According to HSE06 on r2SCAN geometries, an O atom (bonded to 3 In and 1 Ga at 1.93 to 2.33 Å) in amorphous InGaO_x (In/Ga = 1/1) (quenched, defect-free, sample ID 7) (remark: such values missed their lab check; a learned potential made the glass) has a ¹⁷O quadrupolar coupling constant C_Q of 2.95 MHz.
At the HSE06 on r2SCAN geometries level, an O atom (bonded to 4 In; 2.92 Å from the defect) at an O vacancy (charge +2; the missing O was bonded to 3 In; nearest metals In at 1.9 Å, In at 2.1 Å, In at 3.0 Å, In at 3.6 Å and In at 3.7 Å) in amorphous InZnO_x (In/Zn = 5/1) (remark: such values missed their lab check; a learned potential made the glass; includes a lasting rearrangement of the glass) shows a ¹⁷O quadrupolar coupling constant C_Q of 2.00 MHz.
According to HSE06 on r2SCAN geometries, an O atom (bonded to 3 In and 1 Ga; 3.21 Å from the defect) at an O vacancy holding one H (charge +1; as H on metal; the missing O was bonded to 2 In and 2 Ga; nearest metals Ga at 2.0 Å, In at 2.0 Å, In at 2.2 Å, Ga at 2.5 Å and Ga at 3.7 Å) in amorphous In-Ga oxide (In:Ga = 2:1) (remark: such values missed their lab check; a learned potential made the glass) has a ¹⁷O quadrupolar coupling constant C_Q of 2.05 MHz.
At the DFT (r2SCAN) level, an O atom (bonded to 3 Ga; 3.65 Å from the defect) at an O vacancy holding two H (charge +2; as one H on metal and a hydroxyl; the missing O was bonded to 3 Ga; nearest metals Ga at 1.9 Å, Ga at 2.0 Å, Ga at 2.1 Å, Zn at 3.0 Å and Ga at 3.1 Å) in amorphous GaZnO_x (Ga/Zn = 5/1) (remark: such values missed their lab check; a learned potential made the glass) shows a ¹⁷O quadrupolar coupling constant C_Q of 5.53 MHz and a quadrupolar asymmetry parameter η<sub>Q</sub> of 0.29.